Simulation summary

When CoTa₅ (C2/m, no. 12) is calculated with DFT (r2SCAN), the unsigned on-site spin magnetic moment (Co, w/ SOC) is 1.46 μ_B.

When ULiCl₄ (I4₁/a, no. 88) is calculated with r2SCAN+U, the unsigned on-site spin magnetic moment (U, w/ SOC) is 2.65 μ_B and the net spin moment with SOC is 2.90 μB per formula unit.

When PuCsCl₅ (Immm, no. 71) is calculated with r2SCAN+U, the unsigned on-site spin magnetic moment (Pu, w/ SOC) is 3.67 μ_B and the net spin moment with SOC is 3.87 μB per formula unit.

When Sn₂ZnSr₈ (C2/m, no. 12) is calculated with DFT (r2SCAN), the unsigned on-site spin magnetic moment (Zn, w/ SOC) is 0.19 μ_B and the net spin moment with SOC is 1.53 μB per formula unit.

We ran r2SCAN+U on UTl₂I₄Br₂ (C2/m, no. 12) and found that its unsigned on-site spin magnetic moment (U, w/ SOC) is 1.87 μ_B and its net spin moment with SOC is 1.91 μB per formula unit.

When CoBiSe (Pmn2₁, no. 31) is calculated with DFT (r2SCAN), the unsigned on-site spin magnetic moment (Co, w/ SOC) is 0.62 μ_B.

We ran DFT (r2SCAN) on AuPt₂Ti₃ (P4/mmm, no. 123) and found that its unsigned on-site spin magnetic moment (Ti, w/ SOC) is 0.68 μ_B.

When UAc₂LiSe₆ (R3, no. 146) is calculated with r2SCAN+rVV10, the unsigned on-site spin magnetic moment (U, w/ SOC) is 1.18 μ_B.

We ran r2SCAN+rVV10 on PaBi₃Na₃Se₈ (R3̄m, no. 166) and found that its unsigned on-site spin magnetic moment (Pa, w/ SOC) is 0.76 μ_B.

When SnRhCoHf (F4̄3m, no. 216) is calculated with DFT (r2SCAN), the unsigned on-site spin magnetic moment (Co, w/ SOC) is 1.65 μ_B, the unsigned on-site spin magnetic moment (Rh, w/ SOC) is 0.40 μ_B and the net spin moment with SOC is 2.00 μB per formula unit.

When NiNpSi₃ (I4mm, no. 107) is calculated with DFT (r2SCAN), the unsigned on-site spin magnetic moment (Np, w/ SOC) is 3.39 μ_B and the net spin moment with SOC is 3.68 μB per formula unit.

We ran r2SCAN+U on Pu3O5N (C2/c) and found that its unsigned on-site spin magnetic moment (N, w/ SOC) is 0.42 μ_B and its net spin moment with SOC is 10.59 μB per formula unit.

We ran DFT (r2SCAN) on PaGdRa₂O₆ (Fm3̄m, no. 225) and found that its unsigned on-site spin magnetic moment (Gd, w/ SOC) is 6.81 μ_B and its net spin moment with SOC is 6.97 μB per formula unit.

When MnHf₂Ge₂ (C2/m, no. 12) is calculated with DFT (r2SCAN), the unsigned on-site spin magnetic moment (Mn, w/ SOC) is 3.00 μ_B.

When diplutonium trioxide (Pu₂O₃) (P3̄m1, no. 164) is calculated with DFT (r2SCAN), the unsigned on-site spin magnetic moment (Pu, w/ SOC) is 4.15 μ_B and the net spin moment with SOC is 9.70 μB per formula unit.

We ran DFT (r2SCAN) on A15 V3Au (Pm-3n) and found that its unsigned on-site spin magnetic moment (V, w/ SOC) is 1.14 μ_B.

We ran r2SCAN+rVV10 on AmTlBr₃ (Cmcm, no. 63) and found that its unsigned on-site spin magnetic moment (Am, w/ SOC) is 6.41 μ_B and its net spin moment with SOC is 6.86 μB per formula unit.

We ran DFT (r2SCAN) on Al₄Ir₂CoLa (R3̄m, no. 166) and found that its unsigned on-site spin magnetic moment (Co, w/ SOC) is 0.53 μ_B.

We ran r2SCAN+U on RbAcCuO3 (C2/m) and found that its unsigned on-site spin magnetic moment (Cu, w/ SOC) is 0.52 μ_B.

When PuIn₂CsBr₆ (P1, no. 1) is calculated with r2SCAN+rVV10, the unsigned on-site spin magnetic moment (Pu, w/ SOC) is 4.64 μ_B and the net spin moment with SOC is 4.86 μB per formula unit.

We ran r2SCAN+U on CuTlAsO₄ (C2/c, no. 15) and found that its unsigned on-site spin magnetic moment (Cu, w/ SOC) is 0.69 μ_B.

We ran r2SCAN+U+rVV10 on VHgCsCl₆ (C2, no. 5) and found that its unsigned on-site spin magnetic moment (V, w/ SOC) is 1.74 μ_B.

When PuAg₅Br₁₂ (C2/m, no. 12) is calculated with r2SCAN+rVV10, the unsigned on-site spin magnetic moment (Pu, w/ SOC) is 3.90 μ_B.

We ran r2SCAN+rVV10 on FeTa2Se5 (Cmcm) and found that its unsigned on-site spin magnetic moment (Fe, w/ SOC) is 2.37 μ_B.